Calculated properties

ZrC (zirconium carbide) (space group Fm-3m, No. 225), Mo dopant on a Zr site
functional: RPBE on r2SCAN geometries
remark: not checked against measurements
dissolution energy of Mo with elemental bulk Mo and Zr as reference states: 1.92 eV

WN (tungsten mononitride) (space group Pm-3m, No. 221), interstitial Sn
functional: PBEsol on r2SCAN geometries
remark: not checked against measurements; it pushes an atom of W off its site
solution energy of Sn relative to bulk Sn: 4.40 eV

Co (cobalt) (space group Fm-3m, No. 225), interstitial P, ferromagnetic, most stable site, P taken from P2 gas
functional: r2SCAN on rescaled RPBE geometries
remark: not checked against measurements; this functional tends to overestimate metals' moments
heat of solution without zero-point correction: 1.73 eV
energy of solution E_sol corrected for zero-point vibrations using RPBE frequencies: 1.79 eV

ZrN (space group Fm-3m), P trapped at a vacancy of Zr, P next to 1 N, including the vacancy's formation, P taken from P2 gas, removed Zr referred to the pure element
functional: r2SCAN+rVV10 on rescaled r2SCAN geometries
remark: not checked against measurements
heat of solution without zero-point correction: 4.63 eV
solution energy with zero-point vibrational energy (ZPVE) evaluated at the r2SCAN level: 4.66 eV

IrAl (space group Pm-3m, No. 221), Ge dopant on an Ir site
functional: optB86b-vdW on r2SCAN geometries
remark: not checked against measurements
dissolution energy of Ge with elemental bulk Ge and Ir as reference states: 3.16 eV

HfB2 (space group P6/mmm), Os on B's site
functional: optB86b-vdW on r2SCAN geometries
remark: not checked against measurements; may not be converged with the cell's size
dissolution energy of Os with elemental bulk Os and B as reference states: 6.90 eV

Ti5Si3 (space group P63/mcm), Hf on Si's site, rich limits set by the pure elements or spontaneous vacancies, ignoring other compounds
functional: PBEsol on r2SCAN geometries
remark: not checked against measurements
Hf impurity formation energy in the Ti-rich limit, referenced to bulk Hf: 1.81 eV
Hf impurity formation energy in the Si-rich limit, referenced to bulk Hf: 4.05 eV

TiSi₂ (titanium disilicide) (space group Cmcm, No. 63), La dopant on a Si site, the lowest of the inequivalent sites
functional: PBEsol on r2SCAN geometries
remark: not checked against measurements
dissolution energy of La with elemental bulk La and Si as reference states: 3.86 eV

GeSe₂ glass, one HF molecule, at one cell's lowest site, centred 3.02 Å from the nearest atom of the undisturbed glass, closest contact H to Se 2.25 Å
functional: r2SCAN on r2SCAN+rVV10 geometries
remark: not checked against measurements; a learned potential made the glass
E(host + dissolved gas) − E(host) − E(free gas): -0.32 eV

TaSi2 (space group P6222), Pd on Si's site
functional: optB86b-vdW on r2SCAN geometries
remark: not checked against measurements
dissolution energy of Pd with elemental bulk Pd and Si as reference states: 0.59 eV

Ta₂AlC (space group P6₃/mmc, No. 194), Ni dopant on a C site
functional: optB86b-vdW on r2SCAN geometries
remark: not checked against measurements
dissolution energy of Ni with bulk Ni and diamond as reference states: 4.34 eV

one additional Ag atom in an amorphous SiOₓ network with x = 1.5, charge +1, Fermi level at mid-gap, mean over cells' lowest sites
functional: r2SCAN
remark: not checked against measurements; the glass is a bond-switching model
solution energy relative to bulk Ag: 2.40 eV
dissolution energy with respect to a free Ag atom: -0.47 eV